We ran DD-PBE0 on HSE06 geometries on Ca on Al's site next to Ga on Al's site in wurtzite AlN in P63mc (charge 0, spin 1/2, about C1 symmetry, nucleus: Al with 4 N at 1.87 to 1.90 Å, 4.51 Å from the atom with the most spin) (remark: rough, as it's sensitive to the k-mesh; the isotropic part lacks core polarization) and found that its isotropic hyperfine parameter a for ²⁷Al is 3.30 MHz and its b(²⁷Al) = (A∥ − A_iso)/2 is 1.64 MHz.